Calculated properties

- methylated amorphous SiO2 (a model of SiOCH), with 2.8 Si-CH3 and 1.4 OH per nm², reaction O-H* + MoCl5 → O-MoCl4* + HCl at a full inhibitor layer of acetic acid (bound by AcOH + OH* → C2H3O2* + H2O; 0.7 per nm²), 1.45 nm² cell, gas at 10 Pa: transition-state theory on rev-vdW-DF2//r²SCAN+rVV10 (remark: not checked against measurements; one patch of a glass that a learned potential made; the slab may have a lower form; with estimated vibrations) log k (base 10, k in s⁻¹) for the surface reaction from the adsorbed state at 400 °C -2.7